| Crystal | Symmetry | Functional | Result |
|---|---|---|---|
| Y2CoS | Cmcm, orthorhombic | r2SCAN meta-GGA | largest magnetic moment from the spin density integrated over an atomic sphere 1.51 μB |
| half-Heusler CePdBi | - | r²SCAN+rVV10 | largest magnetic moment from the spin density integrated over an atomic sphere 0.98 μB |
| CaCuP4O12 | C2/c, monoclinic | r²SCAN+U | largest magnetic moment from the spin density integrated over an atomic sphere 0.80 μB; average spin splitting in the highest 1 eV of occupied states 0.017 eV; mean spin splitting ⟨ΔE_s⟩ of the empty bands (lowest 1 eV) 0.003 eV; energy by which the best altermagnetic configuration is favored over the best non-altermagnetic one 0.0 meV per magnetic atom |
| NiTiMoO6 | P42nm, tetragonal | r²SCAN+U | largest magnetic moment from the spin density integrated over an atomic sphere 1.68 μB; energy by which the best altermagnetic configuration is favored over the best non-altermagnetic one -5.0 meV per magnetic atom |
| K2MnSe2 | Ibam | r²SCAN+rVV10 | largest magnetic moment from the spin density integrated over an atomic sphere 4.16 μB |
| Ac2CoSnO6 | C2/m, monoclinic | r²SCAN+U | largest magnetic moment from the spin density integrated over an atomic sphere 2.61 μB |
| Ba2VO4 | I4/mmm, tetragonal | r²SCAN+U | largest magnetic moment from the spin density integrated over an atomic sphere 0.78 μB |
| CrRh4Ge2 | R-3m, rhombohedral | r2SCAN meta-GGA | largest magnetic moment from the spin density integrated over an atomic sphere 2.69 μB |
| Zr2Co4Ga3 | Cmce, orthorhombic | r2SCAN meta-GGA | largest magnetic moment from the spin density integrated over an atomic sphere 1.40 μB; energy by which the best altermagnetic configuration is favored over the best non-altermagnetic one -77 meV per magnetic atom |
| GdPdSn | Pnma | r2SCAN meta-GGA | largest magnetic moment from the spin density integrated over an atomic sphere 7.12 μB; energy by which the best altermagnetic configuration is favored over the best non-altermagnetic one -2.5 meV per magnetic atom |
| Nb3Se4 | C2/m, monoclinic | r2SCAN meta-GGA | largest magnetic moment from the spin density integrated over an atomic sphere 1.08 μB |
| Sc3Fe8Al | R3m, rhombohedral | r2SCAN meta-GGA | largest magnetic moment from the spin density integrated over an atomic sphere 2.59 μB |
| La2FeIr3P4 | P-4m2, tetragonal | r2SCAN meta-GGA | largest magnetic moment from the spin density integrated over an atomic sphere 2.68 μB |
| Ba2CrHfO6 | I4/mmm, tetragonal | r²SCAN+U | largest magnetic moment from the spin density integrated over an atomic sphere 1.70 μB |
| RaCuTe2O7 | Ama2, orthorhombic | r²SCAN+U | largest magnetic moment from the spin density integrated over an atomic sphere 0.71 μB; energy by which the best altermagnetic configuration is favored over the best non-altermagnetic one -12 meV per magnetic atom |
| CaMn(SO4)2 | P-3m1, trigonal | r²SCAN+U | largest magnetic moment from the spin density integrated over an atomic sphere 4.29 μB |